hybrid DFT (HSE06) gives V₆PtGa in Pm3̄, cubic a calculated VBM–CBM gap of 0.00 eV.